| Crystal | Case | Functional | Remark | Initial-state contribution to the O 1s binding energy shift from the average over O atoms in the defect-free film [eV] | O 1s binding energy shift in the initial-state approximation, relative to the same atom without the defect [eV] |
|---|---|---|---|---|---|
| amorphous InGaZnO₄ generated with a cooling rate of 270 K/ps | O atom (bonded to 1 Ga and 3 Zn; 2.51 Å from the defect) at interstitial H (charge -1; as H on metal; nearest metals Ga at 1.8 Å, Zn at 1.8 Å, Zn at 2.0 Å, Ga at 2.7 Å and In at 3.5 Å) | r²SCAN | not checked against measurements; a learned potential made the glass; usually not the lowest form at this charge; without the cell's charged background, about 0.2 eV higher per unit of positive charge; with the core hole its sign may differ | -0.22 | -0.16 |